Relaxed structures from a DFT study of Nb on Hf's site next to Sr on Hf's site in HfO2 (P21/c)

They can include metastable forms and reference structures, such as a clean host or a free molecule. Learned potentials proposed many of the starting structures, and made any amorphous part.

A periodic cell (Hf46NbO96Sr, charge -1), relaxed in r2SCAN:
144
Lattice="-4.2421 10.3633 -5.2226 4.2421 10.3633 5.2226 11.0983 -5.1817 -5.2226" pbc="T T T"
Sr 7.762 7.643 -8.97
O 6.076 6.343 -7.802
O 6.706 3.894 -7.721
O 6.515 9.245 -7.658
O 8.473 1.731 -7.003
O 3.328 6.939 -7.001
Hf 5.097 2.823 -6.754
O 8.632 6.943 -6.772
Hf 0.014 7.974 -6.756
Hf 5.087 7.984 -6.742
Hf 7.283 0.22 -6.314
Hf 2.2 5.395 -6.31
Hf 7.278 5.394 -6.285
Hf 2.193 10.578 -6.3
Hf 7.26 10.614 -6.318
O 9.035 4.337 -6.055
O -1.132 9.487 -6.113
O 9.047 9.491 -6.069
O 8.919 -0.904 -6.042
O 3.929 4.332 -6.029
O 3.911 9.51 -6.027
O 10.75 -3.942 -5.462
O 10.87 6.551 -5.351
O 5.713 1.357 -5.324
O 10.848 1.392 -5.329
O 0.625 6.504 -5.327
O 5.723 6.539 -5.275
O 0.622 11.703 -5.319
O 5.728 11.705 -5.343
O 10.846 11.671 -5.332
O 6.235 3.866 -5.115
O 1.151 9.004 -5.123
O 6.233 9.035 -5.088
O 8.01 0.868 -4.404
O 2.926 6.032 -4.391
O 8.005 6.001 -4.352
O -2.175 10.985 -4.433
O 2.925 11.222 -4.397
O 8.045 11.218 -4.408
Hf -0.453 10.127 -4.156
Hf 9.729 -0.201 -4.148
Hf 4.652 4.974 -4.118
Hf 9.756 4.966 -4.137
Hf 4.648 10.144 -4.132
Hf 9.77 10.157 -4.125
Hf 9.803 15.356 -4.131
Hf 6.854 2.382 -3.69
Hf 11.983 2.383 -3.711
Hf 11.983 7.546 -3.701
Hf 1.759 7.552 -3.686
Hf 6.86 7.56 -3.684
Hf 1.748 12.745 -3.673
Hf 6.888 12.748 -3.699
Hf 11.997 12.728 -3.698
O -1.574 8.541 -3.46
O 8.591 -1.757 -3.445
O 3.491 3.449 -3.411
O 8.592 3.449 -3.438
O 3.491 8.624 -3.423
O 8.597 8.625 -3.447
O 3.51 13.794 -3.442
O 8.61 13.822 -3.423
O -1.338 13.811 -3.27
O 5.291 1.256 -2.712
O 10.398 1.322 -2.742
O 0.193 6.42 -2.713
O 5.29 6.433 -2.695
O 10.392 6.442 -2.742
O 0.185 11.62 -2.692
O 5.319 11.618 -2.735
O 10.399 11.615 -2.723
O 5.299 16.784 -2.734
O 5.806 -1.25 -2.513
O 0.696 3.914 -2.542
O 5.792 3.928 -2.492
O 10.902 3.941 -2.508
O 0.695 9.099 -2.492
O 5.79 9.109 -2.49
O 10.893 9.114 -2.521
O 5.811 14.289 -2.506
O 0.831 14.285 -2.431
O 2.483 1.741 -1.775
O 7.602 1.74 -1.793
O 12.719 1.716 -1.804
O 2.501 6.918 -1.777
O 7.595 6.94 -1.769
O 12.692 6.905 -1.813
O 2.526 12.076 -1.798
O 7.611 12.109 -1.792
O 2.511 17.277 -1.793
Hf -0.909 2.804 -1.535
Hf 4.21 2.805 -1.508
Hf 9.331 2.815 -1.535
Hf -0.896 7.996 -1.528
Hf 4.217 7.995 -1.515
Hf 9.335 7.989 -1.53
Nb -0.934 13.199 -1.485
Hf 4.237 13.165 -1.533
Hf 1.338 0.192 -1.076
Hf 1.299 5.387 -1.087
Hf 6.44 5.403 -1.084
Hf 11.555 5.39 -1.085
Hf 1.324 10.585 -1.094
Hf 6.443 10.583 -1.093
Hf 1.356 15.764 -1.082
O 3.022 4.29 -0.763
O 8.169 4.343 -0.834
O 13.242 4.279 -0.807
O 3.055 9.508 -0.815
O 8.175 9.525 -0.838
O 3.086 14.686 -0.812
O 0.098 4 -0.054
O 4.874 6.532 -0.1
O 9.976 6.516 -0.122
O 4.873 11.695 -0.129
O 10.465 3.839 0.106
O 5.367 3.857 0.116
O 5.368 9.034 0.116
O 10.453 9.026 0.104
O 0.247 9.06 0.113
O 0.2 14.186 0.086
O 5.382 14.197 0.098
O 0.234 19.346 0.104
O 2.044 5.998 0.846
O 7.164 6.022 0.828
O 12.279 6.025 0.822
O 2.059 11.22 0.816
O 7.172 11.211 0.822
O 2.05 16.359 0.838
Hf 3.833 5.003 1.099
Hf 8.9 4.959 1.083
Hf 3.791 10.148 1.089
Hf 8.901 10.148 1.088
Hf 3.804 15.315 1.088
Hf 6.016 7.567 1.53
Hf 11.116 7.551 1.514
Hf 6 12.733 1.521
O 2.62 8.627 1.794
O 7.755 8.603 1.76
O 2.605 13.808 1.783
O 4.441 6.437 2.512
O 4.439 11.623 2.456
O 4.922 9.093 2.722
Hf 3.344 7.984 3.709

A periodic cell (Hf46NbO96Sr, charge -2, net moment 1 μB), relaxed in r2SCAN:
144
Lattice="-4.2421 10.3633 -5.2226 4.2421 10.3633 5.2226 11.0983 -5.1817 -5.2226" pbc="T T T"
Nb 7.739 7.533 -8.92
O 5.964 6.391 -7.946
O 6.668 3.912 -7.732
O 6.64 9.143 -7.737
O 8.132 6.976 -7.099
O 8.475 1.736 -7.01
O 3.327 6.95 -6.988
Hf 5.084 2.799 -6.752
Hf 5.112 7.979 -6.767
Hf -0.03 7.976 -6.749
Hf 7.305 0.213 -6.308
Hf 2.198 5.407 -6.303
Hf 7.251 5.371 -6.321
Hf 2.205 10.58 -6.31
Hf 7.307 10.604 -6.291
O 3.936 4.349 -6.052
O 9.057 4.382 -6.081
O -1.181 9.506 -6.059
O 9.024 -0.868 -6.035
O 3.929 9.508 -6.046
O 9.025 9.738 -6.003
O 0.633 11.695 -5.361
O 10.869 -3.832 -5.318
O 5.728 1.329 -5.337
O 10.838 1.316 -5.337
O 0.63 6.524 -5.328
O 5.717 6.511 -5.31
O 5.706 11.724 -5.325
O 10.862 11.739 -5.32
O 10.996 6.367 -5.171
O 6.218 3.829 -5.12
O 1.127 9.024 -5.107
O 6.233 9.025 -5.117
O 8.039 0.848 -4.403
O 2.921 6.016 -4.381
O 8.06 6.055 -4.437
O -2.174 11.206 -4.399
O 2.95 11.22 -4.418
O 7.987 11.24 -4.324
Hf 9.784 -0.228 -4.134
Hf 4.655 4.963 -4.133
Hf 9.795 4.982 -4.138
Hf -0.432 10.129 -4.138
Hf 4.662 10.148 -4.145
Hf 9.759 10.166 -4.147
Hf 9.757 15.331 -4.136
Hf 6.879 2.366 -3.707
Hf 11.993 2.37 -3.7
Hf 1.762 7.557 -3.685
Hf 6.882 7.555 -3.709
Hf 12.007 7.56 -3.687
Hf 1.766 12.746 -3.703
Hf 11.996 12.739 -3.706
Hf 6.846 12.756 -3.688
O -1.695 13.812 -3.68
O 3.51 3.412 -3.463
O 8.599 3.44 -3.453
O 8.573 -1.723 -3.427
O -1.613 8.626 -3.428
O 3.497 8.625 -3.433
O 8.613 8.618 -3.446
O 3.538 13.78 -3.449
O 8.591 13.811 -3.427
O 0.353 11.475 -2.787
O 5.308 1.252 -2.733
O 10.402 1.278 -2.737
O 0.194 6.42 -2.712
O 5.302 6.433 -2.721
O 10.399 6.453 -2.683
O 5.298 11.612 -2.71
O 10.414 11.629 -2.718
O 5.286 16.796 -2.718
O 0.825 14.382 -2.626
O 5.777 -1.254 -2.491
O 0.71 3.92 -2.498
O 5.808 3.931 -2.527
O 10.9 3.952 -2.508
O 0.699 9.04 -2.475
O 5.805 9.106 -2.504
O 10.899 9.103 -2.455
O 5.803 14.307 -2.49
O 2.502 1.747 -1.781
O 7.606 1.742 -1.799
O 12.674 1.819 -1.767
O 2.502 6.931 -1.79
O 7.602 6.919 -1.802
O 12.733 6.919 -1.783
O 2.516 12.115 -1.777
O 7.584 12.129 -1.753
O 2.488 17.266 -1.797
Hf -0.875 2.819 -1.512
Hf 4.235 2.808 -1.533
Hf 9.339 2.813 -1.54
Hf -0.887 7.987 -1.513
Hf 4.239 7.98 -1.524
Hf 9.338 7.991 -1.52
Sr -0.91 13.084 -1.5
Hf 4.226 13.176 -1.516
Hf 1.335 0.219 -1.076
Hf 1.339 5.397 -1.085
Hf 6.434 5.392 -1.095
Hf 11.542 5.412 -1.086
Hf 1.368 10.564 -1.076
Hf 6.438 10.578 -1.086
Hf 1.295 15.731 -1.092
O 3.109 4.389 -0.904
O 8.173 4.336 -0.835
O 13.282 4.357 -0.831
O 3.088 9.499 -0.813
O 8.17 9.521 -0.827
O 3.068 14.701 -0.821
O 4.876 6.517 -0.11
O 9.959 6.528 -0.099
O 4.888 11.704 -0.104
O 5.381 3.826 0.052
O 0.243 3.855 0.09
O 10.474 3.857 0.105
O 0.249 8.979 0.108
O 5.385 9.017 0.11
O 10.463 9.028 0.13
O 5.369 14.211 0.117
O 0.251 19.408 0.111
O 0.344 14.301 0.239
O 7.17 6.026 0.814
O 12.251 6.034 0.818
O 2.068 6.065 0.807
O 7.163 11.195 0.84
O 2.178 11.272 0.819
O 2.096 16.437 0.814
Hf 3.79 4.928 1.075
Hf 8.898 4.967 1.085
Hf 3.817 10.147 1.1
Hf 8.894 10.139 1.095
Hf 3.787 15.333 1.087
Hf 5.989 7.534 1.533
Hf 11.107 7.56 1.536
Hf 6.007 12.739 1.529
O 2.621 8.647 1.79
O 7.731 8.607 1.783
O 2.647 13.822 1.815
O 4.387 6.461 2.508
O 4.449 11.616 2.522
O 4.94 9.109 2.729
Hf 3.347 7.998 3.7

A periodic cell (Hf46NbO96Sr, charge -3, net moment 2 μB), relaxed in r2SCAN:
144
Lattice="-4.2421 10.3633 -5.2226 4.2421 10.3633 5.2226 11.0983 -5.1817 -5.2226" pbc="T T T"
Hf 7.766 7.527 -8.885
O 6.125 6.454 -7.962
O 6.646 3.861 -7.806
O 6.67 9.099 -7.72
O 8.493 1.684 -7.047
O 3.326 6.919 -7.015
O 8.501 6.974 -7.024
Hf 5.11 2.826 -6.752
Hf -0.018 7.983 -6.754
Hf 5.095 7.973 -6.743
Hf 7.319 0.22 -6.315
O 8.965 4.281 -6.276
Hf 2.191 5.394 -6.294
Nb 7.23 5.406 -6.309
Hf 2.177 10.559 -6.307
Hf 7.317 10.584 -6.317
O -1.159 9.536 -6.085
O 9.041 -0.887 -6.035
O 3.885 4.306 -6.027
O 3.916 9.501 -6.036
O 9.056 9.533 -6.038
O 5.724 1.3 -5.353
O 10.878 -3.855 -5.324
O 10.809 1.311 -5.318
O 0.607 6.519 -5.334
O 5.49 6.567 -5.303
O 0.623 11.702 -5.337
O 5.732 11.691 -5.33
O 10.858 11.727 -5.329
O 6.189 3.788 -5.114
O 1.122 9.008 -5.132
O 6.239 9.052 -5.117
O 7.755 6.079 -4.468
O 8.004 0.782 -4.385
O 2.881 5.995 -4.369
O -2.165 11.204 -4.409
O 2.906 11.187 -4.377
O 8.045 11.241 -4.408
Hf 4.68 4.98 -4.153
Hf 9.773 -0.232 -4.128
Sr 9.742 5.051 -4.131
Hf -0.447 10.137 -4.142
Hf 4.649 10.15 -4.14
Hf 9.775 10.154 -4.122
Hf 9.794 15.315 -4.127
Hf 6.869 2.348 -3.683
Hf 11.959 2.407 -3.706
Hf 1.754 7.551 -3.695
Hf 6.826 7.58 -3.706
Hf 12.026 7.574 -3.688
Hf 1.754 12.732 -3.701
Hf 6.866 12.743 -3.697
Hf 11.994 12.745 -3.705
O -1.568 8.555 -3.529
O -1.61 13.822 -3.464
O 8.589 -1.748 -3.432
O 8.578 3.227 -3.382
O 3.495 3.44 -3.426
O 3.496 8.606 -3.441
O 8.61 8.63 -3.427
O 3.489 13.8 -3.445
O 8.557 13.847 -3.414
O 0.196 11.619 -2.751
O 5.267 1.236 -2.715
O 10.424 1.222 -2.708
O 0.202 6.423 -2.72
O 5.28 6.442 -2.684
O 5.292 11.632 -2.727
O 10.395 11.625 -2.727
O 5.276 16.794 -2.712
O 10.552 6.59 -2.564
O 0.699 9.128 -2.557
O 5.794 -1.263 -2.516
O 0.706 3.929 -2.489
O 5.798 3.932 -2.498
O 5.764 9.144 -2.486
O 10.928 9.151 -2.5
O 0.697 14.297 -2.506
O 5.779 14.294 -2.482
O 11.004 3.838 -2.376
O 12.759 1.705 -1.804
O 2.493 1.76 -1.775
O 2.483 6.942 -1.775
O 7.615 6.92 -1.793
O 12.843 6.857 -1.797
O 2.511 12.1 -1.807
O 7.603 12.101 -1.791
O 2.489 17.293 -1.785
O 7.556 1.712 -1.717
Hf -0.856 2.803 -1.504
Hf 4.226 2.819 -1.526
Hf 9.322 2.794 -1.537
Hf -0.902 8.035 -1.531
Hf 4.217 7.996 -1.519
Hf 9.358 7.982 -1.523
Hf -0.894 13.182 -1.534
Hf 4.217 13.168 -1.526
Hf 1.337 0.215 -1.091
Hf 1.309 5.417 -1.072
Hf 6.442 5.407 -1.096
Hf 11.567 5.398 -1.08
Hf 1.323 10.573 -1.091
Hf 6.441 10.591 -1.086
Hf 1.319 15.759 -1.077
O 8.172 4.341 -0.833
O 13.302 4.308 -0.796
O 3.061 4.353 -0.832
O 8.156 9.519 -0.822
O 3.103 9.55 -0.839
O 3.057 14.693 -0.83
O -0.077 11.848 -0.177
O 4.864 6.528 -0.102
O 9.959 6.5 -0.072
O 4.875 11.708 -0.111
O 0.407 8.937 -0.011
O 0.263 3.84 0.125
O 5.359 3.85 0.107
O 5.377 9.023 0.117
O 10.464 8.998 0.102
O 5.346 14.205 0.121
O 0.263 14.284 0.14
O 0.283 19.401 0.086
O 10.457 3.852 0.152
O 7.159 6.028 0.822
O 12.295 6.04 0.818
O 2.058 6.054 0.816
O 2.088 11.211 0.831
O 7.168 11.213 0.834
O 2.064 16.379 0.81
Hf 3.783 4.977 1.08
Hf 8.902 4.964 1.092
Hf 3.796 10.149 1.087
Hf 8.905 10.143 1.073
Hf 3.794 15.339 1.093
Hf 11.112 7.541 1.526
Hf 6.002 7.555 1.524
Hf 6.015 12.75 1.53
O 2.637 8.623 1.784
O 7.738 8.612 1.776
O 2.652 13.817 1.803
O 4.436 6.434 2.501
O 4.461 11.613 2.498
O 4.939 9.107 2.715
Hf 3.353 7.99 3.691

A periodic cell (Hf94NbO192Sr, charge -1), relaxed in r2SCAN:
288
Lattice="11.9696 0 -10.4452 -14.469 -5.1817 -5.2226 -8.4842 10.3633 -10.4452" pbc="T T T"
O -6.555 6.438 -23.58
O -11.129 3.895 -23.39
O -4.219 6.894 -22.681
Hf -7.63 2.804 -22.421
Hf -2.512 7.986 -22.41
Hf -10.555 5.391 -21.954
Hf -5.416 5.398 -21.985
O -13.913 4.331 -21.697
O -8.797 4.332 -21.722
O -6.988 1.335 -21.005
O -6.961 6.548 -21.014
O -1.867 6.513 -20.999
O -11.6 3.863 -20.787
O -6.495 3.854 -20.778
O -1.376 9.021 -20.768
O -4.68 0.861 -20.08
O -4.677 6.036 -20.07
O 0.44 6.04 -20.074
O -9.825 5.996 -20.018
Hf -13.184 4.975 -19.793
Hf -8.078 4.96 -19.807
Hf -2.947 4.966 -19.807
Hf 2.192 10.178 -19.798
Hf -10.969 2.374 -19.37
Hf -5.851 2.375 -19.372
Hf -5.844 7.549 -19.366
Hf -0.719 7.561 -19.365
O -14.348 3.447 -19.095
O -9.232 3.435 -19.109
O -4.126 3.453 -19.105
O -4.125 8.629 -19.1
O 1.001 8.641 -19.088
O -7.435 1.263 -18.4
O -2.318 1.255 -18.393
O -12.55 6.435 -18.36
O -7.424 6.438 -18.401
O -2.305 6.441 -18.392
O 2.802 6.428 -18.39
O -6.953 -1.251 -18.181
O -17.146 3.926 -18.179
O -12.041 3.927 -18.171
O -6.936 3.929 -18.169
O -1.816 3.93 -18.17
O -1.814 9.111 -18.164
O -10.238 1.738 -17.466
O -5.122 1.734 -17.471
O -0.002 1.739 -17.455
O -5.117 6.916 -17.464
O 0.003 6.922 -17.46
O 5.113 6.907 -17.452
O -10.235 6.928 -17.443
Hf -3.41 -2.376 -17.206
Hf -13.619 2.811 -17.191
Hf -8.508 2.811 -17.195
Hf -3.394 2.818 -17.197
Hf 1.719 2.813 -17.198
Hf -8.502 7.992 -17.195
Hf -3.386 7.993 -17.193
Hf 1.73 8.003 -17.203
Hf -11.404 0.219 -16.758
Hf -6.314 0.223 -16.765
Hf -1.204 0.206 -16.759
Hf -6.292 5.4 -16.759
Hf -1.174 5.405 -16.759
Hf 3.935 5.401 -16.758
Hf -16.522 5.395 -16.745
Hf -11.406 5.401 -16.75
O -19.848 4.302 -16.554
O -9.682 -0.855 -16.49
O -4.682 -0.905 -16.484
O -14.781 4.332 -16.487
O -9.676 4.328 -16.493
O -4.565 4.327 -16.489
O 0.556 4.333 -16.491
O -4.553 9.511 -16.493
O -2.846 -3.939 -15.909
O -12.98 1.336 -15.781
O -7.891 1.346 -15.778
O 2.375 1.348 -15.785
O -2.751 1.394 -15.78
O -12.978 6.518 -15.765
O -7.864 6.52 -15.786
O -2.748 6.525 -15.785
O 2.367 6.53 -15.779
O -2.402 -1.178 -15.723
O -7.392 -1.332 -15.553
O -17.559 3.821 -15.572
O -12.479 3.847 -15.557
O -7.37 3.853 -15.559
O -2.247 3.874 -15.559
O 2.858 3.853 -15.557
O -7.364 9.028 -15.563
O -2.25 9.029 -15.559
O -10.677 0.856 -14.852
O -5.578 0.884 -14.866
O -20.883 5.807 -14.879
O -10.668 6.039 -14.851
O -5.557 6.039 -14.861
O -0.437 6.044 -14.854
O -0.457 0.816 -14.823
O 4.667 0.855 -14.844
O -15.786 6.033 -14.839
O 4.667 6.036 -14.849
Hf -8.947 -0.215 -14.579
Hf -3.87 -0.2 -14.595
Hf 1.332 -0.18 -14.575
Hf -19.164 4.945 -14.6
Hf -14.06 4.968 -14.575
Hf -8.943 4.968 -14.581
Hf -3.826 4.97 -14.585
Hf 1.287 4.969 -14.583
Hf 6.399 4.968 -14.587
Hf -3.825 10.142 -14.576
Sr -1.591 -2.718 -14.194
Hf -1.614 2.38 -14.158
Hf -6.727 -2.809 -14.144
Hf -16.95 2.369 -14.144
Hf -11.842 2.375 -14.145
Hf -6.739 2.385 -14.143
Hf 3.511 2.388 -14.145
Hf -11.838 7.556 -14.137
Hf -6.724 7.556 -14.146
Hf -1.607 7.56 -14.149
O -10.115 -1.733 -13.874
O -5.016 -1.742 -13.88
O -20.282 3.36 -13.897
O -15.216 3.438 -13.876
O -10.112 3.448 -13.877
O 0.125 3.444 -13.882
O -5.013 3.469 -13.872
O 5.225 3.454 -13.877
O -10.115 8.637 -13.873
O -4.98 8.604 -13.904
O 0.408 -1.734 -13.714
O -13.409 1.25 -13.17
O -8.303 1.258 -13.168
O -3.195 1.322 -13.188
O 1.939 1.264 -13.164
O 7.022 1.254 -13.171
O -13.407 6.431 -13.162
O -8.297 6.431 -13.174
O -3.171 6.433 -13.179
O 1.927 6.438 -13.17
O -3.275 -4.018 -13.022
O -12.915 -1.257 -12.954
O -2.686 3.938 -12.952
O -7.805 9.095 -12.953
O 2.574 -1.254 -12.875
O -7.813 -1.25 -12.941
O -2.839 -1.117 -12.877
O -18.01 3.914 -12.938
O -12.914 3.922 -12.944
O -7.809 3.925 -12.944
O 2.424 3.93 -12.947
O 9.323 1.724 -12.261
O -6.024 -3.428 -12.223
O -16.207 1.724 -12.24
O -11.103 1.728 -12.243
O -5.99 1.728 -12.245
O -0.876 1.731 -12.241
O 4.239 1.745 -12.236
O -11.097 6.896 -12.247
O -5.983 6.901 -12.249
O -0.875 6.917 -12.239
O -0.719 -3.419 -11.991
Hf -9.373 -2.376 -11.965
Hf -4.264 -2.381 -11.963
Hf -14.488 2.805 -11.968
Hf -9.377 2.803 -11.968
Hf -4.265 2.816 -11.982
Hf 0.852 2.804 -11.971
Hf 5.969 2.809 -11.966
Hf -9.38 7.99 -11.963
Hf -4.243 7.972 -11.983
Nb 0.812 -2.347 -11.93
Hf -7.158 -4.96 -11.527
Hf -17.386 0.214 -11.536
Hf -12.273 0.213 -11.535
Hf -7.16 0.215 -11.528
Hf 3.095 0.222 -11.527
Hf 8.188 0.209 -11.523
Hf -2.091 0.251 -11.54
Hf -12.271 5.394 -11.532
Hf -7.16 5.397 -11.536
Hf -2.043 5.397 -11.536
O -15.66 -0.864 -11.269
O -10.548 -0.862 -11.259
O -0.3 -0.865 -11.29
O -15.651 4.321 -11.263
O -10.548 4.313 -11.261
O -5.435 4.32 -11.263
O -0.315 4.323 -11.269
O -5.455 -0.868 -11.236
O 4.821 -0.849 -11.249
O -10.58 9.463 -11.248
O -13.844 1.331 -10.558
O -8.736 1.33 -10.556
O -3.63 1.338 -10.56
O 1.492 1.329 -10.556
O 6.605 1.336 -10.552
O -8.735 6.496 -10.562
O -3.619 6.501 -10.559
O -8.736 -3.846 -10.548
O -3.625 -3.827 -10.494
O 1.949 -1.353 -10.351
O -13.349 -1.34 -10.354
O -8.244 -1.339 -10.325
O -3.119 -1.33 -10.308
O -13.346 3.84 -10.331
O -8.238 3.834 -10.337
O -3.12 3.839 -10.34
O 1.989 3.842 -10.339
O -8.247 8.987 -10.343
O -6.432 -4.326 -9.612
O 3.798 0.844 -9.608
O -11.539 0.856 -9.629
O -6.428 0.859 -9.623
O -1.31 0.85 -9.629
O 8.911 0.853 -9.62
O -6.433 6.011 -9.627
O -1.308 6.034 -9.63
Hf -14.922 -0.222 -9.366
Hf -9.813 -0.221 -9.353
Hf -4.706 -0.231 -9.351
Hf -9.803 4.963 -9.361
Hf -4.697 4.959 -9.361
Hf 0.418 4.963 -9.361
Hf 0.417 -0.205 -9.345
Hf 5.542 -0.218 -9.349
Hf -12.715 -2.808 -8.925
Hf -7.604 -2.81 -8.909
Hf -2.488 -2.808 -8.904
Hf -12.707 2.37 -8.916
Hf -7.597 2.372 -8.921
Hf -2.484 2.372 -8.92
Hf 2.633 2.374 -8.922
Hf -7.587 7.551 -8.924
O -16.112 -1.725 -8.661
O -0.746 -1.74 -8.665
O -10.98 3.448 -8.654
O -5.865 3.44 -8.651
O -0.754 3.444 -8.658
O -10.983 -1.728 -8.635
O -5.877 -1.735 -8.634
O 1.058 1.254 -7.951
O -9.176 -3.929 -7.935
O -4.054 1.249 -7.946
O -9.169 1.253 -7.946
O 6.158 1.255 -7.94
O -4.043 6.418 -7.943
O -13.776 -1.257 -7.771
O -8.678 -1.257 -7.712
O -3.567 -1.263 -7.709
O 1.559 -1.249 -7.73
O -8.67 3.923 -7.725
O -3.555 3.914 -7.726
O -11.987 -3.44 -7.003
O -6.868 -3.447 -7.004
O -6.86 1.732 -7.014
O -1.746 1.73 -7.022
O 3.36 1.741 -7.012
Hf -0.018 2.806 -6.751
Hf -10.259 -2.376 -6.731
Hf -5.139 -2.377 -6.731
Hf -5.133 2.807 -6.748
Hf -13.133 -4.987 -6.299
Hf -8.026 0.216 -6.31
Hf -2.92 0.216 -6.309
Hf 2.202 0.217 -6.309
O -11.45 -0.891 -5.987
O -6.304 -0.853 -6.035
O -1.186 -0.854 -6.05
O -6.308 4.32 -6.042
O 0.629 1.333 -5.353
O -9.604 -3.844 -5.321
O -4.495 1.335 -5.336
O -9.104 -1.326 -5.104
O -3.997 -1.334 -5.105
O -3.999 3.847 -5.118
O -2.184 0.86 -4.414
O 2.933 0.851 -4.401
Hf -5.573 -0.221 -4.126
Hf -0.452 -0.214 -4.136
Hf -8.479 -2.801 -3.672
Hf -3.365 2.368 -3.702
O -6.724 -1.748 -3.43
O 0.194 1.264 -2.771
O -4.428 -1.258 -2.495
